r²SCAN run on GaAl3N4 (Pm), (010) face, GaAlN2 termination above Al2N2, from the bulk band edges finished: electron affinity = 2.11 eV
HSE run on Cd(NH3)2B6O10N2H6 (Fdd2), (100) face, O (out of CdN2O2) termination above B (out of NH3BO), O, B, half a layer of H, half a layer of O, half a layer of H, NH3O (out of NH3BO), HB, CdN2O (out of CdN2O2) and HB, from the bulk band edges finished: electron affinity = 2.12 eV
r²SCAN run on Cu2Nb8O21 (C2/m), (010) face, half a layer of Cu termination above 6 O, from the bulk band edges finished: electron affinity = 4.86 eV
r²SCAN run on alpha-hafnium oxyphosphate (C2/m), (10-1) face, HfO3 termination above O, from the bulk band edges finished: electron affinity = 1.89 eV
r²SCAN run on Sr5Cu2O8 (I4/mmm), (101) face, half a layer of O termination above 2 Sr, from the bulk band edges finished: electron affinity = 4.24 eV
HSE run on CaRu2O6 (P-31m), (10-11) face, half a layer of Ca termination above O, from the bulk band edges finished: electron affinity = 4.80 eV
r²SCAN run on MgAlO(PO4) (P21/c), (010) surface, ending in O over O and AlO, from the bulk band edges finished: electron affinity = 2.63 eV
r²SCAN run on BaZn(BO3)F (P-6), (11-22) face, O termination above BaZnBF, from the bulk band edges finished: electron affinity = 1.88 eV
r2SCAN+rVV10 run on C7H6CuMo2N4O7 (P-1), (102) face, O (out of OH) termination above O, O, H (out of OH) and MoC3OH3, from the bulk band edges finished: electron affinity = 4.96 eV
HSE run on MgSnF6 (R-3), (01-12) surface, ending in half a plane of F over 2 F and MgSn, from the bulk band edges finished: electron affinity = 4.78 eV
r²SCAN run on YMoN3 (C2/c), (110) surface, ending in half a plane of N over Y, from the bulk band edges finished: electron affinity = 3.53 eV
r²SCAN run on Ba2SrTeO6 (C2/m), (11-1) face, O termination above SrTeO2, from the bulk band edges finished: electron affinity = 0.98 eV
HSE run on CuTe2I (P2_1/c), (100) face, I termination above Cu, from the bulk band edges finished: electron affinity = 4.82 eV
HSE run on Y3VO7 (C222_1), (001) face, O termination above O and YV, from the bulk band edges finished: electron affinity = 4.22 eV
r2SCAN+U run on Ruddlesden–Popper Sr2FeO3F, (100) face, Sr2FeO3F termination above Sr2FeO3F, from the bulk band edges finished: electron affinity = 1.24 eV
r²SCAN run on GaAlP2 (I-42d), (110) face, GaAlP2 termination above GaAlP2, from the bulk band edges finished: electron affinity = 3.83 eV